DFT results

HSE06+D3(BJ) run on Ti2VSe6 (C2/m), sheet, 1 layer finished: magnetic moment = 0.2 μB/atom
PET-OMat-S (machine-learned potential) run on zirconium tantalum nickel germanide (Zr4Ta2NiGe2) (Amm2) finished: bulk modulus = 140 GPa
PBEsol run on TaMo3Ge4Si4 (Pm), point defect Ga_Si (next to 3 Ge, 3 Mo, 2 Si and 1 Ta), 12.5% Ga doping finished: density of states within about 0.4 eV of the Fermi level = 0.311 states/eV per atom
r2SCAN run on Co-Ni compound CoNi5 (P4/mmm), (1 0 1) face, 9.5 Å thick film finished: surface energy = 2.5 J/m2
PBEsol run on Rh2CoCu2Al5 (Amm2) finished: density of states within about 0.2 eV of the Fermi level = 0.418 states/eV per atom, spin polarisation near the Fermi level = 1.57 %, shear modulus (Hill average) = 61.51 GPa, Young's modulus (Hill average) = 164.9 GPa, largest spin moment on one atom = 0.262 μB, Poisson's ratio (Hill average) = 0.340
r2SCAN run on Rh-Ga compound Rh3Ga5 (P-1), point defect Hg_Ga (site 2 of 5), 1 out of 20 finished: substitution energy = 1.7 eV
r²SCAN+D3(BJ)+SOC run on barium tungsten nitride (BaWN3) (C2/m), (0 1 0) face, 5.8 Å thick film finished: electron affinity = 1.7 eV
HSE06 run on Ca-Mg-In-Ga compound Ca3Mg3In2Ga (P-62m), (10-10) face, 6.9 Å thick film (remark: doubtful: it includes the strain energy of another functional's geometry) finished: surface energy = 0.9 J/m2
LDA run on Nb-Pd compound NbPd2 (Immm), (0 1 0) face, 11.7 Å thick film finished: calculated band gap = 0.0 eV
WC run on Ti2Sb2TeSe (Imm2) (remark: doubtful: it includes the strain energy of another functional's geometry) finished: energy of mixing from TiSbTe and TiSbSe in the Immm structure = 20.36 meV/atom
r2SCAN run on La2Ni2GeSi (P4mm), point defect As_Si, 1 out of 4 finished: substitution energy = -0.9 eV
LDA run on rubidium aluminum sulfide (RbAlS2) (Ama2) finished: calculated band gap = 2.9 eV